First-principles data

formula; space group; system; functional; remark; result
Se on Si's site near the interface of pseudomorphic Si0.75Ge0.25 on Si(001); -; 2.0 Å into the Si from interface 1, at a site bonded to 4 Si; HISS; "one site in one model; the same calculation in HSE06 missed its lab check"; Hubbard U of the defect level, U_eff, with q = +1 as the middle charge state 0.40 eV
H2O(ads) → OH(ads) + H(ads) on chd-precovered (1.2 nm⁻²) Ru(10-15); -; 1.69 nm² cell, chd: 1,3-cyclohexadiene; harmonic transition-state theory on rev-vdW-DF2; this method missed its lab check on clean surfaces' barriers; "log10 k_fwd (s⁻¹) at 200 °C 8.3; log10 k_fwd (s⁻¹) at 300 °C 9.0; log10 k_fwd (s⁻¹) at 400 °C 9.6; log10 of the reverse reaction rate per site in s⁻¹ at unit coverages and 300 °C 1.5"
amorphous In-Ga oxide (In:Ga = 1:5); -; O atom (bonded to 3 In at 2.07 to 2.09 Å), defect-free, quenched sample 3; LAK on r2SCAN geometries; "such values missed their lab check; a learned potential made the glass"; NQCC C_Q for ¹⁷O 4.01 MHz
diamond cubic Si; Fd-3m; Au on Si's site next to Sb on Si's site, charge 0, spin 1, about C3v symmetry, nucleus: Si with 4 Si at 2.34 to 2.36 Å, 5.85 Å from the atom with the most spin, mean of 3 alike; r2SCAN on HSE06 geometries; "the ground state is unsure; the isotropic part lacks core polarization"; "²⁹Si isotropic hf coupling (A_xx + A_yy + A_zz)/3 -7.27 MHz; silicon-29 dipolar hyperfine coupling constant (A∥ − A_iso)/2 -1.44 MHz"
the reaction cyclo[CH2CH2CH2CH2CH2]* → cyclo[CH2CH2CH2CH2CH]* + H* on Si-terminated Mo5Si3(110); -; -; rev-vdW-DF2; this method missed its lab check; "barrier height from the adsorbed reactant to the transition state 1.01 eV; E_TS − E(gas-phase reactant) 0.55 eV"
Al/Ru-terminated RuAl(110) with adsorbed RuHF4; -; -; rev-vdW-DF2; -; "net Bader charge of the adsorbate -1.81 e; ΔWF on adsorption, 1.01 nm² per adsorbate 1.32 eV; ω_max of the adsorbate (harmonic) 1524 1/cm"
Nb2N; P-31m; vacancy-mediated migration of Sb, substitutional on the Nb site, paired with V_Nb; optB86b-vdW on r2SCAN geometries; "not checked against measurements; activation energies built on it missed their lab check"; "migration energy in the (001) plane 3.99 eV; upper bound on the barrier to 3D long-range migration, E_m 4.30 eV; peak energy of the highest impurity–vacancy exchange step, measured from the most strongly bound impurity–vacancy pair 4.02 eV"
an O vacancy with added 2 H near the interface of Al2O3 on Al0.25Ga0.75N(0001); -; 0.8 Å into the amorphous Al2O3 from interface 1, the Ga face, (0001), of Al0.25Ga0.75N against Al2O3; DFT-r2SCAN; "one site in one model; a nearby site is lower; a lower state of another sort isn't counted; a lower structure may be missing; the passivant doesn't stay bonded at the defect; includes a wider rearrangement of the stack; its depth differs with its charge; not checked against measurements"; binding energy (positive if bound) relative to 2 separate atoms of interstitial H 4.8 Å into the amorphous Al2O3 (Fermi level at the VBM of Al0.25Ga0.75N) -1.68 eV